We ran PBEsol on Sc3InAlN5 (Cm) and found that its mean electron mass is 0.45 electron masses. We ran PBEsol on YGe2NbO8 (I-4) (uniaxial strain ∥ [100]: +2%) (remark: doubtful: the k-points may have missed a band edge, or a crossing of bands) and found that its mean electron mass is 2.12 electron masses. We ran AM05 on LaSiGeTaO8 (I-4m2) (+0.75% equibiaxial strain in (100)) (remark: doubtful) and found that its mean electron mass is 2.09 electron masses. When monoclinic GaAlO3 is calculated with PBEsol, the mean electron mass is 0.30 electron masses. We ran PBEsol on Ag2CdHgAs2S6 (P1) and found that its mean electron mass is 0.50 electron masses. When KLiTa2O6 (R32) is calculated with PBE, the mean electron mass is 0.49 electron masses. We ran r²SCAN on TiSiO4 (P21) (remark: doubtful) and found that its mean electron mass is 2.94 electron masses. When W4SeS7 (Cm) (-3% biaxial strain in the (100) plane, other dimensions held) is calculated with r²SCAN+rVV10 (remark: doubtful), the mean electron mass is 0.44 electron masses. When MnI2 (C2/m) (uniaxial strain ∥ [010]: -1.6%) is calculated with rev-vdW-DF2 (remark: doubtful), the mean electron mass is 1.54 electron masses. When B3 AlP (-0.8% equibiaxial strain in (111)) is calculated with GLLB-SC, the mean electron mass is 0.34 electron masses. We ran PBEsol on TaNbO5 (P2/m) (remark: doubtful) and found that its mean electron mass is 1.47 electron masses. When In5ScN6 (R3) is calculated with PBEsol, the mean electron mass is 0.10 electron masses.